At the DFT-PBEsol level, intermetallic HfZr2Ni (space group P4/mmm) shows a Debye temperature from elastic constants of 293.2 K.

At the r2SCAN+rVV10 level, Cd2MnI5Cl (space group Cm) (+3% uniaxial deformation along [100]) shows a magnetization M of 0.6 μ_B/atom.

According to DFT-HSE06, SnBr2 (space group C2/m) (+1.5% uniaxial strain along [100]) has a calculated minimum direct band gap of 2.724 eV. In experiments on unstrained SnBr2 (Pnma), the band gap is 3.4 eV.

According to r2SCAN+D3(BJ), Sn2TeS6 (space group P-31m) has an a-axis lattice constant of 6.424 Å, a cell parameter along the c axis of 5.974 Å, a density ρ of 4.335 g/cm³, a mean nearest-neighbour distance of 2.585 Å and a mean separation ⟨d⟩ between sulfur and its 3 closest neighbors of 2.606 Å.

According to DFT-PBEsol, the cesium rubidium calcium hydride CsRbCaH4 (space group I4mm) ([100], [001] shear strain component = +1.5%) has an energy difference ΔE with respect to the unstrained lattice of 0.132 meV atom⁻¹ and a τ_shear of 0.132 GPa.

According to DFT-r2SCAN, KMgN3O6 (space group R3) has a formation energy per atom of -0.9 eV/atom.

According to DFT-r2SCAN, ScGa2AlN4 (space group Pmm2) has an a-axis lattice constant of 3.224 Å, a cell parameter along the b axis of 6.548 Å, a cell parameter along the c axis of 4.507 Å, a density ρ of 4.667 g/cm³, a mean nearest-neighbour distance of 1.938 Å and a shortest center-to-vertex distance in the Al coordination polyhedron of 1.877 Å.

At the DFT (LDA) level, intermetallic Ta3Mo5 (space group Im-3m) (remark: without LO-TO splitting) shows a highest Γ-point phonon frequency of 253 1/cm.

According to DFT-r2SCAN, Hf2N2Se (space group P63/mmc) (+0.75% biaxial strain in the (0001) plane) has a lowest zone-center optical phonon frequency (negative if imaginary) of 51.25 1/cm.

According to r2SCAN-L, intermetallic LaPd4Pt (space group Cmmm) has a density of electronic states g(E) within roughly 0.2 eV on either side of the Fermi level of 0.740 states/eV per atom.

At the DFT-r2SCAN level, the zirconium titanium niobium silicide ZrTiNb2Si2 (space group P4mm) shows a lowest zone-center optical phonon frequency (negative if imaginary) of 138.2 1/cm.

At the DFT-r2SCAN level, the barium magnesium bismuth oxide Ba2Mg2Bi2O (space group P6_3/mmc) (remark: without LO-TO splitting) shows a highest Γ-point phonon frequency of 653 1/cm.